First-principles data

When a VCr2Mn(100) slab (space group I4/mmm) (8.0 Å thick film) is calculated with HSE, the work function φ is 4.92 eV.
We ran HISS on a CuGa2Te4(101) slab (space group I-42m) (15.5 Å thick film) and found that its work function φ is 5.74 eV.
We ran PBEsol+SOC on a slab cut parallel to the (110) plane of CaLaS2 (approx. thickness: 12 Å, orientation: {100} (parent cubic basis)) and found that its work function φ is 2.11 eV.
When a neutral Se-site vacancy (site 3 of 4) in a sheet of Nb3WSe8 (supercell of 36 atoms) is calculated with HSE, the work function φ is 5.43 eV.
We ran r2SCAN+D4 on a Mg3Ag2Ga4Al2(10-10) slab (space group P-3m1) (7.6 Å thick film) and found that its work function φ is 4.33 eV.
When a NbVMn2(110) slab (space group P4/mmm) (6.2 Å thick film) is calculated with r²SCAN (remark: doubtful), the work function φ is 4.40 eV.
When a neutral S-site vacancy (site 6 of 8) in a sheet of SnTiNb2S8 (supercell of 36 atoms) is calculated with GGA-PBEsol, the work function φ is 5.57 eV.
When a ScFeGe(100) slab (space group I4/mmm) (7.8 Å thick film) is calculated with HSE (remark: doubtful), the work function φ is 3.88 eV.
We ran GGA-PBEsol on a Ta3W3Mo(11-20) slab (space group R3m) (6.8 Å thick film) and found that its work function φ is 4.83 eV.
When a Hf4SbAsP2(11-20) slab (space group P-6m2) (3.7 Å thick film) is calculated with rev-vdW-DF2, the work function φ is 4.83 eV.
We ran LDA on a Ta4Al2CN(11-20) slab (space group P-3m1) (6.0 Å thick film) and found that its work function φ is 3.68 eV.
We ran r2SCAN+rVV10 on a Nb2CoSi2(010) slab (space group C2/m) (7.3 Å thick film) and found that its work function φ is 4.62 eV.